Simulation summary

titanium at the Σ13 (510)[001] symmetric tilt boundary of face-centered cubic Cu, Γ = 1/0.98 atoms/nm² by r2SCAN (remark: only its sign was checked against measurements) → change in Griffith work of interfacial separation per solute atom (Rice-Wang, negative if embrittling), solute at the energetically preferred site on either fracture surface 0.62 eV, ΔW_sep per unit area with the solute on its preferred fracture surface, at the most stable site 0.10 J m⁻²
C at the Σ19 (116)[1-10] symmetric tilt grain boundary in bcc Mo, one solute atom per 0.61 nm² by PBEsol (remark: only its sign in r2SCAN was checked against measurements) → change in Griffith work of interfacial separation per solute atom (Rice-Wang, negative if embrittling), solute at the energetically preferred site on either fracture surface -0.05 eV